| formula | functional | VBO (ZnF2 relative to MgCN2) [eV] | CBO (ZnF2 relative to MgCN2) [eV] |
|---|---|---|---|
| ZnF2(110) [P42/mnm]/MgCN2(01-12) [R-3m] stack | r2SCAN+rVV10 with HSE06 band edges | -2.61 | -1.49 |